r2SCAN meta-GGA predicts that Cd2InPN4 [Pmn21] (in the Mg2InPN4 lattice) (remark: doubtful) has a low-frequency dielectric constant of 9.5. DFT (PBEsol) gives diindium pentatelluride (In2Te5) [I4/m] (ε_biax = -4.5% in the (001) plane) (remark: doubtful) a low-frequency dielectric constant of 30.6. DFT (PBEsol) predicts that Al4S2TeSe3 [P1] has a low-frequency dielectric constant of 9.1. DFT (PBEsol) gives Be6S5O [P31m] (ε_biax = -0.8% in the (0001) plane) a low-frequency dielectric constant of 7.8. r2SCAN meta-GGA predicts that yttrium monoaluminate (YAlO3) [Pnma] (+2.4% uniaxial deformation along [100], cell otherwise fixed) has a low-frequency dielectric constant of 17.5. Experimentally, unstrained YAlO3 (Pnma) has a static permittivity of 15.7 (at microwave frequency). DFT (PBEsol) predicts that TiGeSi2O8 [Immm] has a low-frequency dielectric constant of 21.4. r2SCAN meta-GGA predicts that CsKLi2ZrSe4 [P2] (-3% [100] uniaxial strain) has a low-frequency dielectric constant of 10.3. DFT (PBEsol) predicts that Zn5S2Se2Te [Imm2] (remark: doubtful) has a low-frequency dielectric constant of 10.3. r2SCAN meta-GGA gives LaBiO2S [I4mm] a low-frequency dielectric constant of 32.5. DFT (PBEsol) gives Li2BeSiTe4 [I-4] (pressurized to 2 GPa) a low-frequency dielectric constant of 8.9. r2SCAN+D4 predicts that cuprous aluminum tetrabromide (CuAlBr4) [I-4] has a low-frequency dielectric constant of 4.8. AM05 predicts that pyrite-type silicon(IV) oxide (pressurized to 3 GPa) has a low-frequency dielectric constant of 14.2. When SiO2 (amorphous, quartz glass) at ambient pressure is measured, the static permittivity is 3.8.